Simulation summary

| crystal | case | functional | remark | attacked-As Bader charge [e] | net atomic charge of the leaving As from Bader analysis [e] | AIM charge on the fluorine atom from the reactant molecule [e] | q_Bader(transferred H) [e] |
|---|---|---|---|---|---|---|---|
| amorphous As2Se3 network | reaction As-As + HF → As-F + H-As of one molecule with one As-As bond, at one 2.57 Å bond picked for a low transition state, with the attacked As bonded to 2 Se and 1 As, and the leaving As to 2 Se and 1 As at angles of 93° and 104° to the bond, with the molecule beside it, before it reacts | r2SCAN+rVV10 | a learned potential made the glass | 0.38 | 0.35 | -0.81 | 0.72 |